First-principles data

crystal & symmetry & case & experimental value & method & CBM depth below vacuum [eV] \\
\hline
K2Fe(SO4)F3 & Pbcn & (010) surface, ending in 2 O over S, 2 O, 2 K, F and 2 F, from the bulk band edges & - & r2SCAN+U & 5.02 \\
AuBiCl$_{6}$(101) surface & P-1 & Cl-terminated, with Cl and 4 Cl beneath, from the bulk band edges & - & HSE06 & 5.95 \\
15R-zinc monosulfide(01-12) surface & - & terminated by half a layer of S, with Zn, S, Zn and S beneath, from the bulk band edges & ZnS (zincblende, F-43m): electron affinity 3.9 eV & r²SCAN & 3.76 \\
RbSb2 & C2/m & (20-1) surface, ending in Rb over Sb, from the bulk band edges & - & r2SCAN+rVV10 & 2.18 \\
As$_{4}$CdSi$_{2}$Zn(110) surface & I-4 & As-terminated, with ZnSi beneath, from the bulk band edges & - & r²SCAN & 3.99 \\
Ag2FeSnS4 & I-42m & (110) surface, ending in Ag2S2 over FeSnS2, from the bulk band edges & - & r²SCAN & 5.08 \\
Mg$_{4}$MnO$_{5}$(31-2) surface & C2/m & Mg$_{4}$MnO$_{5}$-terminated, with Mg$_{4}$MnO$_{5}$ beneath, from the bulk band edges & - & r2SCAN+U & 0.43 \\
AsEuNaS$_{4}$(120) surface & Ama2 & terminated by half a layer of S, with half a layer of EuS$_{2}$, half a layer of S and As beneath, from the bulk band edges & - & HSE06 & 4.51 \\
SrCaTi2O6 & Pmc21 & (100) surface, ending in O over Ti, from the bulk band edges & - & HSE06 & 3.53 \\
CaGe2VO7 & C2 & (001) surface, ending in O over O and CaV, from the bulk band edges & - & r2SCAN+U & 4.49 \\
K$_{4}$O$_{12}$SrU$_{3}$(100) surface & Im-3m & O-terminated, with SrU$_{3}$O$_{8}$ beneath, from the bulk band edges & - & r²SCAN & 3.34 \\
CaO$_{12}$Pt$_{2}$Sr$_{7}$(11-20) surface & R32 & terminated by 2 Sr, with 2 O beneath, from the bulk band edges & - & r²SCAN & 0.68 \\